First-principles data

| crystal | symmetry | case | functional | remark | result |
|---|---|---|---|---|---|
| Rh3In4 | R-3m | - | LDA (VWN) | - | density of states within about 0.2 eV of the Fermi level 0.511 states/eV per atom |
| CoCu₃Al₆ | P3m1 | - | HSE06 hybrid DFT | - | calculated band gap 0.0 eV |
| CsRbO2Cl | Cm | (010) surface, 7.3 Å film | HSE06 hybrid DFT | - | calculated band gap 0.0 eV |
| ordered LiBa₀.₅Sr₀.₂₅Ca₀.₂₅Bi | C2/m | - | GGA-PBEsol | - | transverse speed of sound in a polycrystal 2.034 km/s; elastic Debye temperature 216.7 K |
| Cs₂AgVS₄ | Fddd | - | HSE06 hybrid DFT | - | calculated widest gap near the Fermi level 2.426 eV; calculated gap between filled and empty levels 2.426 eV |
| ScCuOS | P4/nmm | (101) facet, 6.6-Å-thick slab | DFT-LDA | - | ionization energy 4.5 eV |
| ordered Hf₀.₅Ti₁.₅Mn | P4/mmm | - | rMS-RPBEl | doubtful: it includes the strain energy of another functional's geometry | energy of formation -0.1 eV/atom |
| ZnO | Pm-3n | neutral oxygen-site vacancy, supercell of 24 atoms, under zinc-rich conditions | PET-OMat-S (machine-learned potential) | - | defect formation energy 1.0 eV |
| NaLiY2F8 | Cmcm | O substituting for F (next to 1 Na and 2 Y), 1 in 16 | MS0 | doubtful: it includes the strain energy of another functional's geometry | substitution energy 3.6 eV |
| Sc₈C₅ | C2/m | neutral carbon-site vacancy (site 1 of 3), cell size N_atoms = 26 | r2SCAN meta-GGA | - | mean outward shift of the defect site's first shell of neighbours 0.098 Å; largest shift of a host atom 0.213 Å |
| ordered Mg₀.₇₅Zn₀.₂₅O | P4/nmm | (100) facet, 4.5-Å-thick slab | HSE06 hybrid DFT | - | calculated smallest direct gap 1.737 eV |
| K₂NaSbO₄ | I-4 | (100) facet, 9.2-Å-thick slab | HSE06 hybrid DFT | doubtful: it includes the strain energy of another functional's geometry | surface energy 0.3 J/m2 |